First-principles data

compound  symmetry  theory  V/N [Å^3/atom]
Ir2Mn3NaAs  P4/nmm, No. 129  DFT-r2SCAN  16